Calculated properties

Within DFT-PBE, CdCr2Te4 [Fd-3m] is found to have a total magnetic moment per atom of 0.86 μB per atom.